r²SCAN run on hexagonal AgCu6In (space group P-6m2, No. 187) finished: ρ(300 K) = 4 micro-ohm cm
r²SCAN run on Ag2GeTe2Se (space group Cmc21) finished: average volume per atom = 29 A^3/atom